orthorhombic ZrCoH3 (space group Cmcm), (100) surface plane, 5.3 Å film by PBE => slab thickness between the outermost nuclei 3.980 angstrom, minimum interatomic distance 1.599 angstrom
tetragonal Zr3GeO8 (space group I-42m), Sc(Zr) defect (4-fold site), 1 in 6 by r2SCAN => substitution energy 2.89 eV
hexagonal Pt6Si2Ge (space group P-6) by PBE (remark: doubtful: the cell and its end members may not have kept one structure) => mixing enthalpy with respect to P-62m Pt2Ge and P-62m Pt2Si -7.817 meV/atom
cubic ordered ZnSe0.25S0.75 (space group P-43m) by LDA => mean atomic volume 19.4 Å3/atom